First-principles data

With B2GP-PLYP-D3(BJ)//ωB97X-D3(BJ), we obtain for the gas-phase dissociative ionization e⁻ + ZrCl4(NHMe2) → ZrCl4⁺ + HNMe2 + 2 e⁻ (remark: not checked against measurements) a reaction threshold energy from thermochemistry at 0 K of 12.46 eV.
With RPBE ΔSCF on r2SCAN+rVV10 geometries, we obtain for an N atom (bonded to 2 C and Hf, and to Ti of the surface; N-C 1.46 to 1.47 Å, N-Hf 2.29 Å, N-surface Ti 2.28 Å; one of 2 alike) of intact adsorbed HfCp(NMe2)3 on bare TiN(100) (coverage 0.86 per nm²) (remark: not checked against measurements; the hole is probably overscreened in this small cell) a N 1s core-level shift (CLS) referenced to N with 2 C and one Hf as bonded neighbors in the free CpHf(NMe2)3 molecule, corrected by adding the work function of the adsorbate-free surface of -1.16 eV.
Calculations on an O atom (bonded to 2 Ga and 2 Zn; 3.66 Å from the defect) at interstitial H (charge -1; as a hydroxyl; nearest metals Ga at 2.5 Å, Zn at 2.5 Å, In at 2.7 Å, Zn at 3.0 Å and In at 3.1 Å) in low-density a-InGaZnO₄ (ρ = 5.24 g/cm³) with r2SCAN (remark: such values missed their lab check; a learned potential made the glass; it may ionize in a larger cell; metals trap two of the electrons, and in HSE06 such forms are almost never as stable as charge +1; includes a lasting rearrangement of the glass) yield a ¹⁷O quadrupolar coupling constant C_Q of -3.39 MHz and an EFG asymmetry parameter η of 0.63.
Calculations on polar orthorhombic (Pca21) HfO2 with Lu on 18.8% of the cation sites and compensating vacancies on 4.69% of the O sites (stress-free, one quasi-random Hf26Lu6O61 cell) with HSE06 (remark: not checked against measurements; the polar phase is strongly distorted; a more distorted form of the stress-free polar phase is lower) yield a Hill-averaged bulk modulus of 202 GPa and an arithmetic mean of the Voigt and Reuss shear moduli of 88 GPa.